At the PET-OMAD-S (machine-learned potential) level, Ti6C5N (C2/m) shows a bulk elastic modulus of 269 GPa.
At the r²SCAN level, orthorhombic SnTiO4 (Pmmm, No. 47) shows a bulk elastic modulus of 221 GPa.